First-principles data

Within PBEsol, D022 VNi₃ is found to have a near-Fermi-level density of states (DOS, window half-width ≈ 0.4 eV) of 0.825 states/eV per atom.